c-silicon, Au_Si–Cr_i, charge -1, spin 2, about Cs symmetry, nucleus: Si with 4 Si at 2.32 to 2.42 Å and 1 Cr at 2.51 Å, 2.51 Å from the atom with the most spin by HSE06 hybrid DFT (remark: sensitive to the k-mesh; the isotropic part lacks core polarization) => ²⁹Si HFC Axx (principal value of smallest magnitude) 10.1 MHz, middle principal silicon-29 HFC value by magnitude 10.2 MHz, largest-magnitude principal value of the ²⁹Si hyperfine tensor 13.1 MHz